DFT results

PBE0-D3(BJ) run on gaseous BeH2 finished: R(Be-H), central atom-ligand = 1.338 Å, partial charge on the central Be from IAO population analysis = 1.21 e, QTAIM atomic charge q(Be) at the central atom = 1.69 e